Calculated properties

crystal	space group	case	theory	V_cryst (AIMD, 1200 K) [Å³ per atom]
BaHfN2	P4/nmm	temperature: 1200, phases: crystal	r²SCAN+rVV10	18.27